DFT results

LDA predicts that ZrSnSe4 (C2/m) has a volume of 24.2 Å³ per atom.

HSEsol gives cesium tin(IV) iodide double perovskite a calculated band gap of 0.95 eV.

PET-OMat-S (machine-learned potential) gives L10 AuCu (P4/mmm) (+2% biaxial (001) strain at constant perpendicular cell length) (remark: without LO-TO splitting) a highest zone-center phonon of 168 cm⁻¹.

r2SCAN+D3(BJ) gives selenium (C2/m) (remark: doubtful) a density of states within about 0.2 eV of the Fermi level of 0.149 states/eV per atom.